DFT results

Crystal; Symmetry; Method; Atomic volume [Å³ per atom]
CaMg5Cu2; Immm, No. 71; hybrid DFT (HSE06); 22.1
BiSb3P4S4; P1; rVV10; 27.2